First-principles data

Q: What does r²SCAN with spin–orbit coupling give for FeSc<sub>2</sub>GeC [P4/mmm]?
A: The m<sub>orb</sub>(Fe) for M ∥ b is 0.033 Bohr magnetons.

Task: estimate the r²SCAN with spin–orbit coupling result for CrRh2Ir [Amm2].
Answer: μ<sub>orb</sub> of Ir (spins ∥ [1 0 −0.19]) 0.042 Bohr magnetons and m<sub>orb</sub>(Ir) for M ∥ b 0.028 Bohr magnetons

Task: estimate the r²SCAN with spin–orbit coupling result for RhNiCr [Imm2].
Answer: orbital moment of Cr for c-axis magnetisation 0.013 Bohr magnetons, orbital moment of Rh for c-axis magnetisation 0.010 Bohr magnetons, μ<sub>orb</sub> of Cr (spins ∥ [1 0.78 0]) 0.008 Bohr magnetons, μ<sub>orb</sub> of Ni (spins ∥ [1 0.78 0]) 0.012 Bohr magnetons and μ<sub>orb</sub> of Rh (spins ∥ [1 0.78 0]) 0.007 Bohr magnetons

Task: estimate the r²SCAN with spin–orbit coupling result for In<sub>2</sub>Pt<sub>9</sub>Fe [P4/mmm].
Answer: orbital moment of Fe for c-axis magnetisation 0.063 Bohr magnetons and μ<sub>orb</sub> of Fe (spins ∥ [110]) 0.061 Bohr magnetons

Task: estimate the r²SCAN with spin–orbit coupling result for Fe<sub>3</sub>MnSi<sub>8</sub> [P4/mmm].
Answer: Mn orbital moment for magnetization along the a axis 0.031 Bohr magnetons

Q: What does r²SCAN with spin–orbit coupling give for Pd<sub>2</sub>MnMg [P4/mmm]?
A: The orbital moment of Mn for c-axis magnetisation is 0.008 Bohr magnetons and the μ<sub>orb</sub> of Mn (spins ∥ [1 −1 0]) is 0.010 Bohr magnetons.

Q: What does r²SCAN with spin–orbit coupling give for Bi<sub>2</sub>MnSr [I4/mmm]?
A: The μ<sub>orb</sub> of Mn (spins ∥ [110]) is 0.067 Bohr magnetons.

Task: estimate the r²SCAN with spin–orbit coupling result for EuSr<sub>2</sub>SbBr<sub>3</sub> [P4/mmm].
Answer: orbital moment of Eu for c-axis magnetisation 0.001 Bohr magnetons and Eu orbital moment for magnetization along the a axis -0.017 Bohr magnetons

Task: estimate the r²SCAN with spin–orbit coupling result for HfCrGe [Pnma].
Answer: orbital moment of Hf for c-axis magnetisation -0.027 Bohr magnetons, orbital moment of Ge for c-axis magnetisation 0.002 Bohr magnetons, Hf orbital moment for magnetization along the a axis -0.015 Bohr magnetons and Ge orbital moment for magnetization along the a axis -0.002 Bohr magnetons

Task: estimate the r²SCAN with spin–orbit coupling result for BaMn2P2 [I4/mmm].
Answer: orbital moment of Mn for c-axis magnetisation 0.007 Bohr magnetons and Mn orbital moment for magnetization along the a axis 0.007 Bohr magnetons

Task: estimate the r²SCAN with spin–orbit coupling result for V3CrCo12 [P4/mmm].
Answer: orbital moment of Cr for c-axis magnetisation -0.001 Bohr magnetons

Task: estimate the r²SCAN with spin–orbit coupling result for Mn<sub>5</sub>TaTi<sub>4</sub> [P4/mmm].
Answer: orbital moment of Ta for c-axis magnetisation -0.019 Bohr magnetons